MgLu2SiSe6 (R-3) / SevenNet-l3i5 (machine-learned potential) / GH 23.10 GPa / E_VRH 59.94 GPa / elastic modulus C11 73.09 GPa / elastic modulus C12 31.97 GPa / elastic modulus C13 36.35 GPa / elastic modulus C33 91.79 GPa
GaAsAl4N2P4 (No. 8) / PET-OMAD-S (machine-learned potential) / GH 46.37 GPa / E_VRH 118.3 GPa / ν (Hill average) 0.276 / longitudinal acoustic velocity (polycrystalline average) 6.768 km s⁻¹ / speed of sound (shear waves, polycrystal) 3.764 km s⁻¹ / ΘD (elastic) 484.4 K
titanium monosulphide (No. 187) / PET-OMat-S (machine-learned potential) / GH 104.2 GPa / E_VRH 249.8 GPa / elastic modulus C11 224.5 GPa / elastic modulus C12 74.85 GPa / elastic modulus C13 82.96 GPa / elastic modulus C33 333.0 GPa
TiCoPtAl (No. 119) / SevenNet-0 (machine-learned potential) / GH 46.48 GPa / E_VRH 128.5 GPa / elastic modulus C11 240.0 GPa / elastic modulus C12 132.5 GPa / elastic modulus C13 167.8 GPa / elastic modulus C33 216.7 GPa
Pt2Ni2GeSi (No. 99) / MACE-MPA-0 (machine-learned potential) / GH 19.00 GPa / E_VRH 55.10 GPa / elastic modulus C11 217.0 GPa / elastic modulus C12 167.8 GPa / elastic modulus C13 154.3 GPa / elastic modulus C33 274.1 GPa
ZrV2Te4 (No. 8) / MACE-MPA-0 (machine-learned potential) / GH 28.70 GPa / E_VRH 70.80 GPa / ν (Hill average) 0.234 / longitudinal acoustic velocity (polycrystalline average) 3.541 km s⁻¹ / speed of sound (shear waves, polycrystal) 2.088 km s⁻¹ / ΘD (elastic) 234.5 K
Pd2Cd (No. 12), at the lattice parameters of Pd2In / PET-OMat-S (machine-learned potential) / GH 36.64 GPa / E_VRH 99.48 GPa / ν (Hill average) 0.357 / longitudinal acoustic velocity (polycrystalline average) 3.948 km s⁻¹ / speed of sound (shear waves, polycrystal) 1.860 km s⁻¹ / ΘD (elastic) 242.4 K
LaPd2P (No. 65) / MACE-MPA-0 (machine-learned potential) / GH 35.37 GPa / E_VRH 95.37 GPa / ν (Hill average) 0.348 / longitudinal acoustic velocity (polycrystalline average) 4.351 km s⁻¹ / speed of sound (shear waves, polycrystal) 2.100 km s⁻¹ / ΘD (elastic) 259.7 K
Hf5C4O (No. 71) / MACE-MPA-0 (machine-learned potential) / GH 174.0 GPa / E_VRH 426.9 GPa / ν (Hill average) 0.227 / longitudinal acoustic velocity (polycrystalline average) 6.198 km s⁻¹ / speed of sound (shear waves, polycrystal) 3.685 km s⁻¹ / ΘD (elastic) 524.9 K
RbNaPb2Sb2 (No. 156) / PET-OMat-S (machine-learned potential) / GH 8.71 GPa / E_VRH 22.22 GPa / elastic modulus C11 31.25 GPa / elastic modulus C12 9.44 GPa / elastic modulus C13 12.48 GPa / elastic modulus C33 19.62 GPa
Sc3MoHf3N8 (No. 166) / MACE-MPA-0 (machine-learned potential) / GH 138.5 GPa / E_VRH 340.6 GPa / elastic modulus C11 411.8 GPa / elastic modulus C12 122.2 GPa / elastic modulus C13 114.3 GPa / elastic modulus C33 369.9 GPa
VIr3 (Pm-3m), at 2 GPa / PET-OMAD-S (machine-learned potential) / GH 217.4 GPa / E_VRH 534.2 GPa / elastic modulus C11 538.3 GPa / elastic modulus C12 223.2 GPa / elastic modulus C44 269.7 GPa / ν (Hill average) 0.229
AgNa4Cl5 (No. 71) / r2SCAN meta-GGA / GH 15.23 GPa / E_VRH 39.25 GPa / ν (Hill average) 0.289 / longitudinal acoustic velocity (polycrystalline average) 4.233 km s⁻¹ / speed of sound (shear waves, polycrystal) 2.307 km s⁻¹
Y3Sc3Ga2N8 (No. 160) / PET-OMat-S (machine-learned potential) / GH 73.76 GPa / E_VRH 194.0 GPa / elastic modulus C11 319.2 GPa / elastic modulus C12 127.2 GPa / elastic modulus C13 82.92 GPa / elastic modulus C33 349.0 GPa
TiV2AlC2 (P63/mmc) / MACE-MPA-0 (machine-learned potential) / GH 134.5 GPa / E_VRH 332.9 GPa / elastic modulus C11 389.3 GPa / elastic modulus C12 112.7 GPa / elastic modulus C13 137.9 GPa / elastic modulus C33 345.2 GPa
RuCo3Ag (No. 160) / MACE-MPA-0 (machine-learned potential) / GH 83.21 GPa / E_VRH 216.1 GPa / elastic modulus C11 346.4 GPa / elastic modulus C12 138.1 GPa / elastic modulus C13 89.32 GPa / elastic modulus C33 296.4 GPa